First-principles data

rhombohedral LuAlF<sub>6</sub> (R-3); HSE06; calculated band gap E<sub>g</sub> 9.8 eV